Calculated properties

At the HSE06@PBE level, HfZrO4 (#88) (ε_[001] = +1%, uniaxial) shows a computed E_gap of 6.30 eV.